DFT results

At the DFT (r2SCAN) level, the (11-20) surface of NbCoGe in P6₃mc, #186 (6.0 Å film) shows a surface energy of 2.37 J/m2.